{"compound": "c-elemental silicon", "system": "gold–nitrogen defect pair (Au_Si–N_Si), charge 0, spin 1, about C3v symmetry, nucleus: Si with 4 Si at 2.34 to 2.36 Å, 3.82 Å from the atom with the most spin, mean of 3 alike", "method": "HSE", "remark": "the ground state is unsure; the isotropic part lacks core polarization", "principal ²⁹Si hyperfine value (smallest in size) [MHz]": 2.68, "principal ²⁹Si hyperfine value (middle in size) [MHz]": 3.35, "principal ²⁹Si hyperfine value (largest in size) [MHz]": 4.13}
{"compound": "4H-carborundum", "space_group": "P6_3mc", "system": "magnesium at the silicon position (Mg_Si), 4H polytype, charge +1, spin 3/2, on the quasi-cubic site of Si, about C3v symmetry, nucleus: Si with 4 C at 1.88 to 1.89 Å, 2.93 Å from the atom with the most spin", "method": "HSE", "remark": "the isotropic part lacks core polarization", "principal ²⁹Si hyperfine value (smallest in size) [MHz]": -2.68, "principal ²⁹Si hyperfine value (middle in size) [MHz]": -2.68, "principal ²⁹Si hyperfine value (largest in size) [MHz]": -3.27}
{"compound": "beta-trisilicon tetranitride", "system": "vacancy–hydrogen defect pair (Vac_N–H_i), charge +1, spin 1/2, on the N site with 3 Si at a mean 1.73 Å, about Cs symmetry, nucleus: Si with 3 N at 1.69 to 1.71 Å, 3.1 Å from the atom with the most spin", "method": "HSE", "remark": "this charge is never the stable one; the isotropic part lacks core polarization", "principal ²⁹Si hyperfine value (smallest in size) [MHz]": -194, "principal ²⁹Si hyperfine value (middle in size) [MHz]": -196, "principal ²⁹Si hyperfine value (largest in size) [MHz]": -253}
{"compound": "alpha-quartz silicon(IV) oxide", "system": "arsenic–phosphorus defect pair (As_Si–P_Si), charge +1, spin 1/2, about C1 symmetry, nucleus: Si with 4 O at 1.60 to 1.64 Å, 3.19 Å from the atom with the most spin", "method": "HSE", "remark": "this charge is never the stable one; the isotropic part lacks core polarization", "principal ²⁹Si hyperfine value (smallest in size) [MHz]": -22.7, "principal ²⁹Si hyperfine value (middle in size) [MHz]": -22.8, "principal ²⁹Si hyperfine value (largest in size) [MHz]": -28.4}